Simulation summary

rutile MgF2 (P42/mnm), Si on F's site by r²SCAN -> distance from the Si atom to its nearest neighbour, Mg (charge -1) 2.35 Å, displacement of the Si atom from the lattice site (charge -1) 0.68 Å, distance from the Si atom to its nearest neighbour, Mg (charge -2) 2.39 Å, displacement of the Si atom from the lattice site (charge -2) 1.25 Å, distance from the Si atom to its nearest neighbour, Mg (charge -3) 2.39 Å, displacement of the Si atom from the lattice site (charge -3) 1.35 Å